First-principles data

With rev-vdW-DF2, we obtain for the decomposition SiH3SiH* → SiH3* + SiH* on MoSi2(110) (tetragonal, Mo/Si-terminated) a stretched Si–Si distance of the dissociating bond in the transition state of 3.28 Å, a rigid-slab imaginary frequency at the first-order saddle point, given as a positive number of 175 cm-1, a net Bader charge on the adsorbate in the activated complex of -0.37 e and a zero-point vibrational energy correction to the forward reaction barrier of 0.01 eV.